Computed values

formula	space group	case	functional	remark	result
amorphous InGaZnO4 (cooled at 270 K/ps)	-	O atom (of a hydroxyl; neighbours Ga at 1.86 Å (which has 4 O); H at 0.974 Å; 0.97 Å from the defect) at interstitial H (charge -1; as a hydroxyl; nearest metals Ga at 2.2 Å, Ga at 2.3 Å, Ga at 2.6 Å, Zn at 2.7 Å and Ga at 2.8 Å)	LAK ΔSCF on r2SCAN geometries	a learned potential made the glass; metals trap two of the electrons, and in HSE06 such forms are almost never as stable as charge +1; includes a lasting rearrangement of the glass; without the cell's charged background, about 0.2 eV higher per unit of positive charge	O 1s chemical shift in binding energy, referenced to the average of all O sites in the defect-free film 1.18 eV
α-quartz SiO2	P3221, trigonal	B_i, charge +1, atom: O with 1 B at 1.31 Å and 1 Si at 1.63 Å, part of the defect	r2SCAN	the vacancy's electrons may be shared out unevenly	O Bader charge q (ground state) -1.61 e; Bader charge difference Δq of O (defective minus pristine crystal) 0.01 e
HfO2	P21/c	cleavage on the (100) plane, baddeleyite structure, axes a < b < c, β = 100°, cut between atomic planes 0.72 Å apart, with O outermost on both sides	r2SCAN	-	broken-bond density 14.6 per nm²; elastic stiffness C′_33 (x′_3 along the plane normal) 380 GPa
splitting of CH3OH* into co-products CH3* and OH* on the (10-11) face of ruthenium	-	-	harmonic transition-state theory on rev-vdW-DF2	this method missed its lab check on barriers	decadic logarithm of the forward rate coefficient in s⁻¹ at 200 °C -0.7; decadic logarithm of the forward rate coefficient in s⁻¹ at 300 °C 1.7; decadic logarithm of the forward rate coefficient in s⁻¹ at 400 °C 3.3; log10 k_b (s⁻¹ per site, unit coverages) at 300 °C -10.5; log10 of the reaction probability per incident gas molecule at 300 °C -7.6
BHBr2 on Mo(111)	-	-	detailed balance with unit sticking on optB88-vdW//rev-vdW-DF2	the same calculation in rev-vdW-DF2 missed its lab check on binding energies	log10 k_des(200 °C) in s⁻¹ -13.7; log10 k_des(300 °C) in s⁻¹ -8.4; log10 k_des(400 °C) in s⁻¹ -4.8
diamond cubic Si	Fd-3m	Au on Si's site next to C on Si's site, charge -1, spin 1, about C3v symmetry, nucleus: Si with 3 Si at 2.35 Å and 1 Au at 2.47 Å, 2.47 Å from the atom with the most spin, mean of 3 alike	PBEsol on HSE06 geometries	-	local spin population from Voronoi analysis 0.211 electrons